compound	symmetry	system	theory	remark	ΔHf [eV/atom]
Nb10Si6C	P-31m	-	vdW-DF3-opt1	doubtful: it includes the strain energy of another functional's geometry	-0.71
TiPdSi	P4/nmm	-	RPA@r²SCAN	-	-0.41
D022 VPd₃	I4/mmm	-	DFT-r2SCAN	not the ground state	-0.27
Cs₂LiCoC₆N₆	Fm3̄m	-	PET-OMat-S (machine-learned potential)	-	-0.27
Nb3Ru4Ge4	Immm	-	DFT-PBEsol	-	-0.29
MnCoFe2Ni2	P2/m	-	PET-OMat-S (machine-learned potential)	-	0.00
Sr2CrNbO6	C2/m	spins ferromagnetic	DFT-PBEsol	-	-2.87
Hf₃Si₅C₈	P3m1	-	PET-OMAD-S (machine-learned potential)	-	-0.04
ordered HfCuGe₀.₅Si₀.₅Sb	P4̄m2	-	DFT (LDA)	-	-0.37
Ni₂CuIn₄	R3̄m	-	AM05	-	0.05
CsPbH	P2₁/m	-	PET-MAD-S 1.6 (machine-learned potential)	-	-0.26
V₃Cr₅	Im3̄m	-	AM05	doubtful: it includes the strain energy of another functional's geometry	-0.08
CdZn4Se4Te	R3m	-	DFT-r2SCAN	-	-0.73
Sr₂PbS₃	Immm	-	DFT-HSE06	-	-1.75
Pd3Te2	Cmcm	-	DFT-r2SCAN	-	-0.34
ScV₂B₆	P6₃/mmc	-	OFR2	-	-0.79